First-principles data

r2SCAN gives TiMoGa<sub>6</sub> (P4/mmm) an EFG V<sub>zz</sub> (Ti) of -1.84 ×10²¹ V/m², an EFG asymmetry (Ti) of 0.00, a magnitude of C<sub>Q</sub>(Ti) of 11.0 MHz, a highest-frequency Ti NQR line of 2.35 MHz, an EFG V<sub>zz</sub> (Mo) of -10.7 ×10²¹ V/m² and an EFG asymmetry (Mo) of 0.00.
r2SCAN gives Sr3OS2 (C2/c) an EFG V<sub>zz</sub> (O) of 0.79 ×10²¹ V/m², an EFG asymmetry (O) of 0.62, a magnitude of C<sub>Q</sub>(O) of 0.490 MHz, a highest-frequency O NQR line of 0.138 MHz, an EFG V<sub>zz</sub> (S) of -1.41 ×10²¹ V/m² and an EFG asymmetry (S) of 0.28.